Calculated properties

Cu2NiSiS4 in Fmm2, at 300 K
functional: DFT (r2SCAN)
lattice thermal conductivity along the a axis within a single 100 nm grain: 3.5 W/m-K
b-axis κph within one 100 nm crystallite: 3.7 W/m-K
intragranular κ_lat along the c axis (grain size 100 nm): 2.8 W/m-K

SnGeMoO6 in P42nm
functional: DFT (r2SCAN)
√⟨u²⟩ per Cartesian component for Sn at 0 K: 0.029 Å
√⟨u²⟩ per Cartesian component for Ge at 0 K: 0.033 Å
√⟨u²⟩ per Cartesian component for Mo at 0 K: 0.030 Å
√⟨u²⟩ per Cartesian component for O at 0 K: 0.052 Å

Ba2HfSe2S2 in I4/mmm
functional: r²SCAN+rVV10
E_form: -2.22 eV per atom

cubic trisodium bismuthide, electrons
functional: r²SCAN + spin-orbit coupling
remark: The undoped crystal's own electrons and holes change the coefficient by 10 μV/K or more up to 10¹⁸ per cm³ at 300 K, up to 10¹⁸ at 600 K and up to 10¹⁹ at 900 K, and the second set's often at heavier doping and lower temperature too. Those values hang on the gap, and on giving electrons and holes the same relaxation time. r2SCAN can close a real gap. HSE06 gives these bands no gap
maximum PF/τ at 300 K: 3.2 ×10¹⁰ W/(m K² s)
maximum PF/τ at 600 K: 12 ×10¹⁰ W/(m K² s)
maximum PF/τ at 900 K: 24 ×10¹⁰ W/(m K² s)

tetragonal K2 Ni1 O2 in I4/mmm, #139, at 300 K
functional: r²SCAN+U
frequency at 50% cumulative lattice thermal conductivity for 100 nm grains: 75 cm^-1
frequency at 90% cumulative lattice thermal conductivity for 100 nm grains: 129 cm^-1

hexagonal C1 F1 Mg1 O3 Rb1 in P-62m, #189
functional: DFT (r2SCAN)
remark: signs depend on the cell's orientation
r11^el: 0.51 pm/V

orthorhombic O4 Se3 Sm4 in Amm2, #38, electrons
functional: hybrid DFT (HSE06)
maximum power factor divided by relaxation time at 300 K with a Seebeck coefficient magnitude of at least 100 μV/K: 15 ×10¹⁰ W/(m K² s)

Ca3Ti2O7 in Cmc21
functional: DFT (r2SCAN)
max. thickness-shear k²: 14.4 %
highest transverse thin-film piezoelectric coefficient e31,f: 2.61 C m⁻²
maximum energy harvesting figure of merit: 9.6 GPa